PBEsol+DMFT run on PrMo2Si2C (P4/mmm, #123) finished: largest persistent d-electron local moment in the paramagnet = 0.134 Bohr magnetons, max. instantaneous d moment = 1.723 Bohr magnetons, quasiparticle mass renormalization = 1.103
PBEsol+DMFT run on Fe5Co2Ni (I4/mmm), +1% biaxial strain in the (001) plane finished: largest persistent d-electron local moment in the paramagnet = 2.361 Bohr magnetons, max. instantaneous d moment = 2.649 Bohr magnetons